First-principles data

Within HSE06, GaAl4P5 (Imm2) is found to have a computed VBM–CBM gap of 2.27 eV.